DFT results

We ran DFT-PBEsol on β-silver(I) iodide and found that its lowest q = 0 optical phonon frequency ν_opt (minus sign if imaginary) is 20.49 cm⁻¹.
When LuAu2 (space group I4/mmm) (on the lattice of ScAu2) is calculated with CHGNet 0.3.0 (machine-learned potential), the Hill shear modulus is 22.98 GPa, the Hill-averaged Young's modulus is 65.62 GPa, the C11 is 147.9 GPa, the C12 is 138.2 GPa, the C13 is 147.0 GPa and the C33 is 270.4 GPa.